With r²SCAN+rVV10, we obtain for pristine CoSi₂(111) slab with Si-Co-Si trilayer termination after O adsorption at 24.6 per nm² (lateral cell area of 1.10 nm²) (remark: a rebuilt layer, which a real surface needn't reach; the slab may be too thin) a mean Bader charge before the modification (surface Co bonded to 1 O of the added atoms) of -1.02 e, a mean Bader charge after the modification (surface Co bonded to 1 O of the added atoms) of -0.32 e, a mean length of the intact back bonds to Si before the modification (surface Co bonded to 1 O of the added atoms) of 2.283 Å and a mean length of the intact back bonds to Si after the modification (surface Co bonded to 1 O of the added atoms) of 2.274 Å.
Calculations on O-covered NiAl(110) at a coverage of 8.7 O atoms/nm², starting from the clean surface (lateral cell area of 0.92 nm²) with r²SCAN+rVV10 (remark: a rebuilt layer, which a real surface needn't reach) yield a mean Bader charge before the modification (surface Al bonded to 1 O of the added atoms) of 1.51 e.
With r²SCAN+rVV10, we obtain for H-covered NbN(100) at a coverage of 15.5 H atoms/nm², starting from the clean surface (lateral cell area of 0.78 nm²) (remark: a rebuilt layer, which a real surface needn't reach) a mean Bader charge before the modification (surface Nb bonded to 1 H of the added atoms) of 1.75 e, a mean Bader charge after the modification (surface Nb bonded to 1 H of the added atoms) of 1.73 e, a mean length of the intact back bonds to N before the modification (surface Nb bonded to 1 H of the added atoms) of 2.200 Å and a mean length of the intact back bonds to N after the modification (surface Nb bonded to 1 H of the added atoms) of 2.215 Å.
Calculations on initially bare rutile GeO2(110), after replacing 5.6 O per nm² by 2 F each (1.07 nm² cell) with r²SCAN+rVV10 (remark: sensitive to the slab's thickness) yield a mean Bader charge before the modification (surface Ge bonded to 1 F of the added atoms) of 2.53 e, a mean Bader charge after the modification (surface Ge bonded to 1 F of the added atoms) of 2.63 e, a mean length of the intact back bonds to O before the modification (surface Ge bonded to 1 F of the added atoms) of 1.852 Å and a mean length of the intact back bonds to O after the modification (surface Ge bonded to 1 F of the added atoms) of 1.918 Å.
Calculations on initially bare Cu(100), after adsorbing 15.8 F per nm² (1.01 nm² cell) with r²SCAN+rVV10 (remark: a rebuilt layer, which a real surface needn't reach) yield a mean Bader charge before the modification (lifted surface Cu bonded to 4 F of the added atoms) of -0.02 e, a mean Bader charge after the modification (lifted surface Cu bonded to 4 F of the added atoms) of 1.36 e, a mean length of the intact back bonds to Cu before the modification (lifted surface Cu bonded to 4 F of the added atoms) of 2.518 Å and a mean length of the intact back bonds to Cu after the modification (lifted surface Cu bonded to 4 F of the added atoms) of 3.040 Å.
Calculations on initially bare β-Si3N4(10-10), after replacing 0.8 N per nm² by 3 Br each (1.32 nm² cell) with r²SCAN+rVV10 (remark: a rebuilt layer, which a real surface needn't reach) yield a mean Bader charge before the modification (surface Si bonded to 1 Br of the added atoms) of 3.11 e, a mean Bader charge after the modification (surface Si bonded to 1 Br of the added atoms) of 3.12 e, a mean length of the intact back bonds to N before the modification (surface Si bonded to 1 Br of the added atoms) of 1.688 Å and a mean length of the intact back bonds to N after the modification (surface Si bonded to 1 Br of the added atoms) of 1.734 Å.
With r²SCAN+rVV10, we obtain for F-adsorbed Ag(100) (θ = 12.0 F/nm², initially adsorbate-free surface) (lateral cell area of 1.33 nm²) (remark: a rebuilt layer, which a real surface needn't reach) a mean Bader charge before the modification (lifted surface Ag bonded to 5 F of the added atoms) of -0.02 e, a mean Bader charge after the modification (lifted surface Ag bonded to 5 F of the added atoms) of 0.79 e, a mean length of the intact back bonds to Ag before the modification (lifted surface Ag bonded to 5 F of the added atoms) of 2.883 Å and a mean length of the intact back bonds to Ag after the modification (lifted surface Ag bonded to 5 F of the added atoms) of 3.235 Å.
With r²SCAN+rVV10, we obtain for O-adsorbed Ta(110) (θ = 3.3 O/nm², initially adsorbate-free surface) (lateral cell area of 0.92 nm²) a mean Bader charge before the modification (surface Ta bonded to 1 O of the added atoms) of -0.12 e, a mean Bader charge after the modification (surface Ta bonded to 1 O of the added atoms) of 0.28 e, a mean length of the intact back bonds to Ta before the modification (surface Ta bonded to 1 O of the added atoms) of 2.825 Å and a mean length of the intact back bonds to Ta after the modification (surface Ta bonded to 1 O of the added atoms) of 2.850 Å.
With r²SCAN+rVV10, we obtain for the initially bare surface of amorphous InGaZnO₄ with sulfur replacing 7.7 oxygen atoms per square nanometer (lateral cell area of 1.16 nm²) (remark: a rebuilt layer, which a real surface needn't reach; one patch of a glass that a learned potential made; the slab may be too thin) a mean Bader charge before the modification (surface In bonded to 1 S of the added atoms) of 1.93 e, a mean Bader charge after the modification (surface In bonded to 1 S of the added atoms) of 1.78 e, a mean length of the intact back bonds to O before the modification (surface In bonded to 1 S of the added atoms) of 2.154 Å and a mean length of the intact back bonds to O after the modification (surface In bonded to 1 S of the added atoms) of 2.159 Å.
With r²SCAN+rVV10, we obtain for initially bare GaN(10-10), after adsorbing 6.1 F per nm² (0.99 nm² cell) (remark: a rebuilt layer, which a real surface needn't reach) a mean Bader charge before the modification (lifted surface Ga bonded to 1 F of the added atoms) of 1.55 e and a mean Bader charge after the modification (lifted surface Ga bonded to 1 F of the added atoms) of 0.76 e.
Calculations on initially bare Si(111), with adatoms and rest atoms (2×2), after adsorbing 3.9 F per nm² (1.53 nm² cell) with r²SCAN+rVV10 yield a mean Bader charge before the modification (surface Si bonded to 1 F of the added atoms) of 0.24 e, a mean Bader charge after the modification (surface Si bonded to 1 F of the added atoms) of 0.92 e, a mean length of the intact back bonds to Si before the modification (surface Si bonded to 1 F of the added atoms) of 2.410 Å and a mean length of the intact back bonds to Si after the modification (surface Si bonded to 1 F of the added atoms) of 2.430 Å.
Calculations on initially bare tetragonal SrTiO3(001), TiO2-ended, after adsorbing 5.0 HCl per nm² (1.21 nm² cell) with r²SCAN+rVV10 (remark: a rebuilt layer, which a real surface needn't reach) yield a mean Bader charge before the modification (lifted surface O bonded to 2 H of the added atoms) of -1.25 e, a mean Bader charge after the modification (lifted surface O bonded to 2 H of the added atoms) of -1.22 e, a mean length of the intact back bonds to Ti before the modification (lifted surface O bonded to 2 H of the added atoms) of 1.863 Å and a mean length of the intact back bonds to Ti after the modification (lifted surface O bonded to 2 H of the added atoms) of 2.130 Å.
Calculations on Ge(100)-(2×1):Cl (one Cl on each dimer atom) with 1.6 Cl per nm² replaced by F (lateral cell area of 1.28 nm²) with r²SCAN+rVV10 yield a mean Bader charge before the modification (surface Ge bonded to 1 F of the added atoms) of 0.52 e, a mean Bader charge after the modification (surface Ge bonded to 1 F of the added atoms) of 0.72 e, a mean length of the intact back bonds to Ge before the modification (surface Ge bonded to 1 F of the added atoms) of 2.473 Å and a mean length of the intact back bonds to Ge after the modification (surface Ge bonded to 1 F of the added atoms) of 2.474 Å.
With r²SCAN+rVV10, we obtain for initially bare W(100), after adsorbing 5.0 F per nm² (0.80 nm² cell) (remark: r2SCAN+rVV10's magnetism here may be an artefact) a mean Bader charge before the modification (surface W bonded to 1 F of the added atoms) of -0.11 e, a mean Bader charge after the modification (surface W bonded to 1 F of the added atoms) of 0.56 e, a mean length of the intact back bonds to W before the modification (surface W bonded to 1 F of the added atoms) of 2.730 Å and a mean length of the intact back bonds to W after the modification (surface W bonded to 1 F of the added atoms) of 2.970 Å.
Calculations on diamond(100)-(2×1), with one H on each dimer atom, after adsorbing 1.0 HF per nm² (1.01 nm² cell) with r²SCAN+rVV10 (remark: a rebuilt layer, which a real surface needn't reach) yield a mean Bader charge before the modification (surface C bonded to 1 F of the added atoms) of 0.01 e, a mean Bader charge after the modification (surface C bonded to 1 F of the added atoms) of 0.52 e, a mean length of the intact back bonds to C before the modification (surface C bonded to 1 F of the added atoms) of 1.566 Å and a mean length of the intact back bonds to C after the modification (surface C bonded to 1 F of the added atoms) of 1.566 Å.
With r²SCAN+rVV10, we obtain for initially bare hexagonal La2O3(0001), after adsorbing 3.3 HCl per nm² (1.20 nm² cell) (remark: a rebuilt layer, which a real surface needn't reach) a mean Bader charge before the modification (surface La bonded to 1 Cl of the added atoms) of 2.09 e, a mean Bader charge after the modification (surface La bonded to 1 Cl of the added atoms) of 2.11 e, a mean length of the intact back bonds to O before the modification (surface La bonded to 1 Cl of the added atoms) of 2.529 Å and a mean length of the intact back bonds to O after the modification (surface La bonded to 1 Cl of the added atoms) of 2.523 Å.
With r²SCAN+rVV10, we obtain for the reconstructed fluorinated monoclinic HfO₂(1̄11) surface bearing F, after adsorption of 0.8 HF/nm² (lateral cell area of 1.31 nm²) (remark: a rebuilt layer, which a real surface needn't reach) a mean Bader charge before the modification (surface Hf bonded to 1 F of the added atoms) of 2.76 e, a mean Bader charge after the modification (surface Hf bonded to 1 F of the added atoms) of 2.80 e, a mean length of the intact back bonds to F, O before the modification (surface Hf bonded to 1 F of the added atoms) of 2.137 Å and a mean length of the intact back bonds to F, O after the modification (surface Hf bonded to 1 F of the added atoms) of 2.158 Å.
With r²SCAN+rVV10, we obtain for the clean (001) surface of anatase TiO₂ with 5.5 O nm⁻² exchanged for Cl at a ratio of 2 Cl per O (lateral cell area of 1.28 nm²) (remark: a rebuilt layer, which a real surface needn't reach; the starting surface has a lower form) a mean Bader charge before the modification (lifted surface Ti bonded to 3 Cl of the added atoms) of 2.29 e, a mean Bader charge after the modification (lifted surface Ti bonded to 3 Cl of the added atoms) of 2.13 e, a mean length of the intact back bonds to O before the modification (lifted surface Ti bonded to 3 Cl of the added atoms) of 2.195 Å and a mean length of the intact back bonds to O after the modification (lifted surface Ti bonded to 3 Cl of the added atoms) of 1.791 Å.
With r²SCAN+rVV10, we obtain for MgO(111), fluorinated (13.1 μ-F per nm²), with 6.6 HF adsorbed per nm² (lateral cell area of 0.92 nm²) (remark: a rebuilt layer, which a real surface needn't reach) a mean Bader charge before the modification (lifted surface O bonded to 2 H of the added atoms) of -1.73 e, a mean Bader charge after the modification (lifted surface O bonded to 2 H of the added atoms) of -1.26 e, a mean length of the intact back bonds to Mg before the modification (lifted surface O bonded to 2 H of the added atoms) of 2.100 Å and a mean length of the intact back bonds to Mg after the modification (lifted surface O bonded to 2 H of the added atoms) of 2.077 Å.
Calculations on S-adsorbed Au(100) (θ = 3.0 S/nm², initially adsorbate-free surface) (lateral cell area of 1.34 nm²) with r²SCAN+rVV10 yield a mean Bader charge before the modification (surface Au bonded to 1 S of the added atoms) of -0.05 e, a mean Bader charge after the modification (surface Au bonded to 1 S of the added atoms) of 0.07 e, a mean length of the intact back bonds to Au before the modification (surface Au bonded to 1 S of the added atoms) of 2.891 Å and a mean length of the intact back bonds to Au after the modification (surface Au bonded to 1 S of the added atoms) of 2.914 Å.
With r²SCAN+rVV10, we obtain for H-adsorbed Mo(100) (θ = 20.2 H/nm², initially adsorbate-free surface) (lateral cell area of 0.79 nm²) (remark: r2SCAN+rVV10's magnetism here may be an artefact) a mean Bader charge before the modification (surface Mo bonded to 4 H of the added atoms) of -0.10 e, a mean Bader charge after the modification (surface Mo bonded to 4 H of the added atoms) of 0.73 e, a mean length of the intact back bonds to Mo before the modification (surface Mo bonded to 4 H of the added atoms) of 2.713 Å and a mean length of the intact back bonds to Mo after the modification (surface Mo bonded to 4 H of the added atoms) of 2.867 Å.
With r²SCAN+rVV10, we obtain for a rearranged form of bare β-Ga2O3(010), after adsorbing 20.4 H per nm² (1.37 nm² cell) (remark: a rebuilt layer, which a real surface needn't reach) a mean Bader charge before the modification (lifted surface Ga bonded to 3 H of the added atoms) of 1.95 e, a mean Bader charge after the modification (lifted surface Ga bonded to 3 H of the added atoms) of 1.26 e, a mean length of the intact back bonds to O before the modification (lifted surface Ga bonded to 3 H of the added atoms) of 2.077 Å and a mean length of the intact back bonds to O after the modification (lifted surface Ga bonded to 3 H of the added atoms) of 1.975 Å.